We ran r2SCAN on the (10-11) face of rhombohedral Y-Ir-Pd compound Y4Ir2Pd (R-3m) (8.2 Å thick film) and found that its work function Φ is 2.74 eV.
We ran LDA on the (100) face of monoclinic tantalum molybdenum silicide (TaMo2Si6) (C2/m) (11.8 Å thick film) and found that its work function Φ is 5.03 eV.